Simulation summary

With r2SCAN-D4//ωB97X-D3(BJ), we obtain for the gas-phase dissociation Ir(MeCp) → Ir + MeCp (remark: not checked against measurements; includes a large, rough spin-orbit shift) a ΔE_diss(0 K) of 2.99 eV.

With ωB97M-V//ωB97X-D3(BJ), we obtain for the gas-phase dissociation SnEtCl2 → SnEtCl + Cl (remark: not checked against measurements) a ΔE_diss(0 K) of 2.63 eV.